{"formula": "CH(ads) on N-precovered Ru(0001) with an N areal density of 3.9 × 10^14 cm⁻²", "case": "cell cross-section 1.02 nm^2", "xc": "rev-vdW-DF2", "remark": "the search may have missed a lower arrangement of the layer", "minimum bond length from adsorbed-species carbon to surface ruthenium [angstrom]": 2.00, "adsorbate C–H bond length [angstrom]": 1.10}